Simulation summary

crystal & space group & system & functional & remark & E$_{surf}$ [J/m^2] \\
\hline
hexagonal BaPd$_3$Zn$_2$ (21$\bar{3}$0) & P6/mmm & - & r2SCAN & - & 1.12 \\
cubic Ba$_2$SrTeO$_6$ (1 1 0) & Fm$\bar{3}$m & - & r2SCAN & - & 1.13 \\
YSn2 & Cmcm & (101) surface & PBEsol & - & 1.03 \\
tetragonal Hf$_2$Si (3 3 2) & I4/mcm & - & LDA & - & 2.51 \\
orthorhombic CaCu$_6$In$_6$ (1 1 2) & Immm & - & r2SCAN & - & 0.96 \\
alforsite (Ba$_5$(PO$_4$)$_3$Cl) & - & (0001) surface & r2SCAN & may be polar & 1.02 \\
BaZnAs2O7 & P21/c & (100) surface & r2SCAN & - & 0.66 \\
chalcopyrite-type BeSiP$_2$ (1 0 1) & - & - & r2SCAN & - & 1.29 \\
tetragonal KNaLaNbO$_5$ (1 0 1) & P4/nmm & - & r2SCAN & - & 0.63 \\
Zr5PdSb3 & P63/mcm & (11-20) surface & r2SCAN & - & 1.46 \\
monoclinic Pd$_{13}$Al$_2$ (0 0 1) & C2/m & - & PBEsol & - & 1.53 \\
Ti4CrBi2 & I4/mcm & (110) surface & r2SCAN & - & 0.94 \\
orthorhombic SrAg$_2$GeSe$_4$ (1 0 0) & I222 & - & r2SCAN & - & 0.31 \\
hexagonal Lu$_3$Ni$_2$Ga$_4$ (12$\bar{3}$0) & P$\bar{6}$ & spin-unpolarized & r2SCAN & - & 1.62 \\
Fe11Pt5 & P4/mmm & (101) surface & r2SCAN & - & 1.93 \\
monoclinic CaCu$_3$Mn$_2$Ru$_2$O$_{12}$ (1 0 0) & C2/m & - & r2SCAN & - & 1.32 \\